Computed values

Formula & Space group & System & Theory & Remark & Result \\
\hline
B$_{4}$P$_{2}$AsSb & Pmm2 & neutral B vacancy (next to 2 As and 2 P), 32-atom cell & r2SCAN+rVV10 & doubtful: the moment doesn't fit the electron count, so bands are partly filled on this k-mesh & calculated largest E$_{g}$ near the Fermi energy 0.329 eV; calculated E$_{LUMO}$ − E$_{HOMO}$ 0.000 eV \\
delafossite PdCoO$_{2}$ & R$\bar{3}$m & Rh substitutional on Co, 1 in 7 & rMS-RPBEl & - & electronic density of states near the Fermi level (within about 0.4 eV) 0.180 states/eV per atom \\
Sr$_{4}$Sb$_{2}$N & I4/mmm & (100) surface plane, 5.0 Å film & DFT-PBEsol & - & surface energy γ 0.59 J m⁻² \\
VNb2TaO8 & Imm2 & (010) surface, 3.4 Å film & DFT-PBEsol & not the ground state & magnetic moment per atom 0.16 μB per atom \\
TiCoSi & P$\bar{6}$2m & - & WC & - & electronic density of states near the Fermi level (within about 0.4 eV) 0.714 states/eV per atom \\
Sc$_{4}$InAl$_{2}$N$_{7}$ & R$\bar{3}$m & - & DFT-PBEsol & - & C$_{13}$ 99.05 GPa; C$_{33}$ 455.4 GPa; C$_{44}$ 127.3 GPa; Poisson's ratio (Voigt–Reuss–Hill average) 0.235 \\
ordered Mg$_{0.5}$Hg$_{0.5}$Se$_{0.25}$S$_{0.75}$ & Pm & - & DFT-r2SCAN & doubtful & orientationally averaged effective hole mass (harmonic average) 0.679 m_e \\
La$_{2}$ZrPd$_{9}$ & P4/mmm & - & DFT-r2SCAN & - & electronic density of states near the Fermi level (within about 0.4 eV) 0.209 states/eV per atom \\
ordered K$_{0.5}$Na$_{0.5}$CdSb & P$\bar{3}$m1 & (11$\bar{2}$0) surface plane, 4.8 Å film & PBEsol+D3 & - & ionization energy 3.82 eV \\
Mo$_{4}$InGeC$_{2}$ & P$\bar{6}$m2 & - & DFT-PBEsol & - & electronic density of states near the Fermi level (within about 0.2 eV) 0.518 states/eV per atom; Hill shear modulus 95.55 GPa; Young's modulus E in the Hill approximation 248.7 GPa; C$_{11}$ 318.0 GPa; C$_{12}$ 126.2 GPa; C$_{13}$ 165.4 GPa \\
Nb6PtGe & Pm-3 & neutral Nb-on-Pt antisite, 32-atom cell & DFT-r2SCAN & - & average outward displacement of the defect's nearest neighbors 0.009 Å; largest atomic shift in the host crystal 0.020 Å \\
MoPd2 & R-3m & - & rVV10 & - & atomic volume 15.8 A^3/atom \\
SrCoSeO$_{6}$ & P312 & neutral Co self-interstitial, 27-atom cell, from the pure elements & DFT-r2SCAN & doubtful: the reference from which the result counts may be unsound & E$_{form}$ -3.36 eV \\
InAsO4 & Cmcm & neutral In vacancy, 36-atom cell, from the pure elements & PBEsol+D3 & doubtful: it includes the strain energy of another functional's geometry & E$_{form}$ 9.08 eV \\
Ti$_{2}$HfNb$_{2}$C$_{5}$ & R3m & neutral Hf vacancy, 40-atom cell & r2SCAN+SOC & - & electronic density of states near the Fermi level (within about 0.4 eV) 0.263 states/eV per atom \\
Sc$_{2}$NbZn & P4/mmm & neutral Sc-on-Zn antisite, 32-atom cell & DFT-HSE06 & - & electronic density of states near the Fermi level (within about 0.4 eV) 0.677 states/eV per atom \\